First-principles data

With GGA-PBE, we obtain for InGaSbBi (R3m) a DOS within ~0.2 eV of EF of 0.097 states/eV per atom. Calculations on Ge2SbAuTe5 (P3m1) (+2% biaxial strain in the (0001) plane, other dimensions held) with LDA yield a DOS within ~0.2 eV of EF of 0.652 states/eV per atom. Calculations on InSn (Cmme) (-4.5% biaxial strain in the (100) plane, other dimensions held) with GGA-PBE yield a DOS within ~0.2 eV of EF of 0.483 states/eV per atom, an avg. Fermi velocity vF of 10.43 10⁵ m/s and an average of the two in-plane principal stresses (tension taken as positive) of -4.754 GPa. Calculations on BaPd2SbBi (Pmm2) (-2.4% biaxial strain parallel to (001)) with GGA-PBE yield a DOS within ~0.2 eV of EF of 0.558 states/eV per atom, an E_strain of 7.380 meV atom⁻¹ and an average of the two in-plane principal stresses (tension taken as positive) of -1.988 GPa.